DFT results

crystal	system	theory	remark	result
bare (010) surface of α-MoO₃	ligand transfer O* + BF3 → O-BF2* + F*, which hands F to a top Mo atom (originally bonded to 6 O), lateral cell area of 1.29 nm²	RPBE//r2SCAN+rVV10	not checked against measurements; a structure isn't fully relaxed; the slab may be too thin	reaction energy (from the separated reactants to the product) 1.07 eV
Ti(CH2)(CH3) adsorbed on Si-terminated C54-TiSi2(111)	-	rev-vdW-DF2	-	shortest bond from adsorbate Ti to surface Si 2.56 Å; shortest bond from adsorbate Ti to surface Ti 2.61 Å; shortest bond from adsorbate C to surface Si 1.85 Å; shortest bond from adsorbate C to surface Ti 2.42 Å; longest Ti-C bond length within the adsorbate 2.25 Å; longest C-H bond length within the adsorbate 1.11 Å
substitutional Cl at the O site in orthorhombic Hf₀.₅Zr₀.₅O₂ between TiN(111) electrodes with an excess of 5.6 O per nm²	site coordinated to 2 Hf and 3 Ti, 1.5 Å from the electrode's surface plane at interface 1, 6.3×10¹³ cm⁻²	DFT (r2SCAN)	one site in one model; the oxide holds a little charge at the Fermi level; only its sign was checked against measurements	shift of the electron barrier (positive if the effective work function rises) -0.05 eV
interstitial H near the interface of nitrided SiO2 on 4H-SiC(11-20)	3.8 Å deep in the amorphous SiO₂ measured from interface #2, number of bonds: 1 to N for charge +1 e, 1 to Si for charge -1 e	TASK	one site in one model; its depth differs with its charge; the same calculation in HSE06 missed its lab check	transition level above valence band of 4H-SiC (+1/-1) 2.02 eV
gaseous Si(GeH3)F3⁻	doublet, anion of: trifluoro(germyl)silane	ωB97X-D3(BJ)	-	Si-Ge distance 2.526 Å; shortest Si-F distance (center to ligand) 1.640 Å; longest Si-F distance (center to ligand) 1.663 Å; smallest F-Si-F angle 97 degrees; largest F-Si-F angle 103 degrees; smallest F-Si-Ge angle 98 degrees
Cu(iPr-amd) adsorbed on Al-terminated θ-CuAl2(001)	iPr-amd: N,N'-diisopropylacetamidinate	r2SCAN+rVV10//rev-vdW-DF2	the same calculation in rev-vdW-DF2 missed its lab check on binding energies	harmonic free energy of adsorption at 10 Pa (200 °C) -3.06 eV; harmonic free energy of adsorption at 10 Pa (300 °C) -2.74 eV; harmonic free energy of adsorption at 10 Pa (400 °C) -2.42 eV
a-In–Ga–Zn–O with cation ratio In:Ga:Zn = 4:1:1	O atom (neighbours Ga at 1.81 Å (which has 4 O), In at 2.18 Å (6 O), In at 2.20 Å (5 O); 2.52 Å from the defect) at an O vacancy (charge +2; the missing O was bonded to 3 In and 1 Ga; nearest metals In at 2.2 Å, Ga at 2.2 Å, In at 2.4 Å, In at 2.7 Å and Zn at 3.0 Å)	DFT (r2SCAN)	such values missed their lab check; a learned potential made the glass; includes a lasting rearrangement of the glass	quadrupole coupling C_Q of ¹⁷O 5.93 MHz; field-gradient asymmetry η 0.30
gaseous ZnMeCl	-	PBE0-D3(BJ)	-	dipole moment 2.52 D; HOMO energy -8.65 eV; computed HOMO-LUMO gap 7.90 eV; zero-point energy 96.6 kJ/mol; standard entropy at 298 K 289 J/(mol K); harmonic wavenumber of the strongest infrared band 718 cm-1